## KBaSb (space group P63/mmc)
GGA-PBEsol results
formation energy: -0.69 eV/atom